MnGeSe4 (space group C2/m), spins alternating (110) planes by r2SCAN+rVV10 → atomic volume 22.2 Å³ per atom
SrHOF (space group P6$_{3}$mc, no. 186), +1.5% shear strain between [1-100] and [11-20] by WC (remark: doubtful) → hole eff. mass (directional harmonic avg.) 4.881 m₀
Cr$_{3}$Au$_{5}$ (space group Cmmm, no. 65), at 6 GPa by DFT (PBEsol) (remark: not the ground state) → density of states N(E) averaged over approximately E$_{F}$ ± 0.2 eV 0.873 states/eV per atom, spin polarisation near the Fermi level 39.92 %, maximum spin magnetic moment on a single atom 3.577 μB
platinum (space group R$\bar{3}$m, no. 166), -1% biaxial strain in the (0001) plane by r2SCAN meta-GGA → ε$_{zz}$ (z normal to the (0001) plane) 1.133 %
TiVGe$_{2}$ (space group Pmm2, no. 25) by DFT (PBEsol) → ΔH$_{f}$ -0.37 eV atom⁻¹
ordered CdS$_{0.25}$Se$_{0.25}$Te$_{0.5}$ (space group Amm2, no. 38) by mBJ → calculated bandgap energy 1.67 eV
Fe$_{6}$BSi$_{2}$ (space group P$\bar{6}$2m, no. 189), +1.5% biaxial strain in the (0001) plane by HSE06 hybrid DFT → calculated bandgap energy 0.00 eV
Sc$_{3}$Hf$_{2}$N$_{4}$ (space group R$\bar{3}$m, no. 166) by DFT (PBEsol) → atomic volume 12.7 Å³ per atom
Mn$_{7}$Ge (space group Fm$\bar{3}$m, no. 225) by TM → net magnetic moment μ 3.01 μ_B/atom
TaRhCoCu (space group F$\bar{4}$3m, no. 216) by DFT (PBEsol) → minimum optical phonon frequency ω$_{min}$ at the Γ point (imaginary modes negative) 169.3 cm-1
W$_{2}$CoAg (space group Pmm2, no. 25), at 8 GPa by EAM (force field) → atomic volume 15.3 Å³ per atom
BIT (space group I4/mmm, no. 139), at 2.5 GPa by r2SCAN meta-GGA → threshold energy for strong absorption (10 per micrometer) 3.582 eV, reflectance at 589 nm 22.41 %, 589 nm refractive index 2.798, optical extinction coefficient at a wavelength of 589 nm 0.000, 193 nm refractive index 2.570, optical extinction coefficient at a wavelength of 193 nm 1.895; vs expt.: Bi4Ti3O12 (phase not stated) at ambient pressure: refractive index = 2.6725 (at 589 nm)
1T-niobium(IV) sulfide (space group P$\bar{3}$m1, no. 164), -0.5% uniaxial strain along [0001] by DFT-LDA → density of states N(E) averaged over approximately E$_{F}$ ± 0.2 eV 0.613 states/eV per atom, average band velocity magnitude at E$_{F}$ 4.410 10⁵ m/s
Hf$_{3}$Si$_{3}$N$_{8}$ (space group R3, no. 146) by DFT (PBEsol) → cell parameter a 9.153 Å, lattice constant c 6.682 Å, ρ 7.519 g/cm3, mean distance to the closest neighbouring atom 1.805 Å, smallest first-neighbour distance of nitrogen 1.709 Å, maximum first-shell N–neighbour separation r$_{max}$ 1.970 Å
SrCuSeF (space group P4/nmm, no. 129), +1.5% biaxial strain in the (001) plane, other dimensions held by DFT (PBEsol) (remark: doubtful) → hole eff. mass (directional harmonic avg.) 0.617 m₀
AlB$_{3}$N$_{4}$ (space group Amm2, no. 38) by MS1 → hole eff. mass (directional harmonic avg.) 1.223 m₀